1. monoclinic CuGaW2O8 in C2/c, point defect Zn_Ga, 1 of 4 replaced: DD-RSH-CAM (remark: doubtful) calculated max. energy gap near E_F 2.404 eV
2. tetragonal Zr8Au in I4/mmm: HISS calculated band gap E_g 0.00 eV
3. Mg3Sc4Rh in P4/mmm, (110) surface, 6.9 Å film: hybrid DFT (HSE06) N(E) within ~0.2 eV of E_F 0.619 states/eV per atom
4. Ag12Ga3Sn in P4/mmm, Si substituting for Ga (site 2 of 2), 1 in 6: HSE12s (remark: doubtful: the k-mesh, or the interpolation on it, may be too coarse) N(E) within ~0.4 eV of E_F 0.301 states/eV per atom
5. tetragonal Na3GaI4 in I4/mmm, point defect Na_Ga⁰, simulation box of 32 atoms: DD-RSH-CAM calculated max. energy gap near E_F 3.400 eV, calculated HOMO-LUMO energy gap ΔE_HL 3.400 eV
6. rhombohedral PtNi3O6 in R3, point defect Au_Ni (site 3 of 3), 1 of 12 replaced: PBEsol+DMFT (remark: doubtful: the result may have an error that comes from the set-up or the analysis) largest screened d-shell local moment in the paramagnetic phase 1.779 μB, maximum equal-time d-shell moment 1.858 μB
7. FeIr2Rh in I4/mmm, (100) surface, 3.8 Å film: DFT (PBEsol) work function 5.29 eV
8. LuVO3 in Pnma, (100) surface, 11.1 Å film: DFT (PBEsol) specific surface energy 1.52 J m-2
9. BiSbSeTe2 in R-3m, sheet, 1 layer: HSE06+D3(BJ) electron band mass 0.11 m_0
10. CsAgSiAs2 in C2/m, neutral Ag vacancy, 30-atom cell: DD-RSH-CAM (remark: doubtful) net spin magnetic moment per cell 1 μB
11. orthorhombic SnAl2O4 in Ama2, point defect V_O⁰ (site 1 of 3), 42-atom supercell, referenced to the pure elements: GAM (remark: doubtful: it includes the strain energy of another functional's geometry) formation energy 5.52 eV
12. rhombohedral ordered MgSe0.5Te0.5 in R3m, point defect V_Te⁰, simulation box of 52 atoms: hybrid DFT (HSE06) mean outward relaxation of the nearest neighbours around the defect -0.280 Å, maximum host-atom displacement 0.585 Å
13. Mg4PtPdGe2, (11-20) surface slab, thickness of about 9 Å, with substitution of the outermost Mg by Zn: hybrid DFT (HSE06) calculated band gap E_g 0.00 eV
14. hexagonal Hf4AuC2P in P-6m2, (11-20) surface, d_slab = 8.3 Å: DFT (r2SCAN) work function 3.78 eV
15. monoclinic SrLuF5 in C2/c: hybrid DFT (HSE06) formation energy -4.19 eV per atom
16. orthorhombic La2AuCu in Pmn21, (110) surface, d_slab = 7.9 Å: DFT (r2SCAN) work function 2.90 eV
17. trigonal BaBePH in P3m1, point defect Cu_Be, 1 of 9 replaced: DFT (PBEsol) (remark: doubtful) net spin magnetic moment per cell 0.400 μB, max. atomic spin moment m_s 0.069 μB
18. tetragonal Mg5Pd4Sn in P4/mmm: r²SCAN+D3(BJ)-ATM (remark: doubtful: it includes the strain energy of another functional's geometry) formation energy -0.61 eV per atom
19. rock-salt ZrC, point defect Co_Zr, 1 of 16 replaced: DFT (PBEsol) N(E) within ~0.4 eV of E_F 0.288 states/eV per atom
20. cubic Pd3Cd in Pm-3m: hybrid DFT (HSE06) calculated band gap E_g 0.00 eV
21. monoclinic BaCuBiSe3 in P21/m, (010) surface, d_slab = 10.4 Å: DFT (PBEsol) E_vac − E_CBM 3.40 eV
22. LuFe4Al8 in I4/mmm, neutral Fe vacancy, 26-atom cell, from the pure elements: PET-OMat-S (machine-learned potential) formation energy 1.86 eV
23. rhombohedral Sc6Zn7 in R-3m: DFT (PBEsol) formation energy -0.27 eV per atom
24. thortveitite-type Sc2Ge2O7, point defect Ru_Ge, 1 of 6 replaced: DFT (r2SCAN) ΔE_sub 4.03 eV
25. tetragonal ZrNi2Al5 in I4/mmm: hybrid DFT (HSE06) N(E) within ~0.4 eV of E_F 0.232 states/eV per atom
26. rhombohedral YSc2N in R-3m: DFT (PBEsol) N(E) within ~0.2 eV of E_F 1.050 states/eV per atom, ⟨v_F⟩ 1.920 10⁵ m/s, isotropic shear modulus μ (Hill approximation) 37.30 GPa, E_VRH 95.93 GPa, elastic stiffness constant C11 166.4 GPa, elastic stiffness constant C12 50.35 GPa
27. rhombohedral TaVCrC2 in R3m: r²SCAN+rVV10 N(E) within ~0.4 eV of E_F 0.655 states/eV per atom
28. hexagonal NbWMo2Te8 in P-6m2: optB88-vdW N(E) within ~0.4 eV of E_F 0.325 states/eV per atom
29. cubic ordered Mg0.5Zn0.5Ag in Fm-3m, (110) surface, d_slab = 6.8 Å: DFT (r2SCAN) work function 4.25 eV
30. cubic VCrMnGe in F-43m, (110) surface, d_slab = 4.1 Å: DFT (PBEsol) (remark: doubtful) N(E) within ~0.2 eV of E_F 0.899 states/eV per atom, spin polarisation in the vicinity of the Fermi level -6.36 %, max. atomic spin moment m_s 1.893 μB
31. orthorhombic MgAl2O4 in Cmcm, point defect As_Mg, 1 of 6 replaced: DFT (r2SCAN) net spin magnetic moment per cell 1 μB, max. atomic spin moment m_s 0.278 μB
32. CaF2-type PtAl2, point defect Cr_Al, 1 of 16 replaced: hybrid DFT (HSE06) N(E) within ~0.4 eV of E_F 0.332 states/eV per atom, spin polarisation in the vicinity of the Fermi level 2.01 %, net spin magnetic moment per cell 3.747 μB, max. atomic spin moment m_s 3.756 μB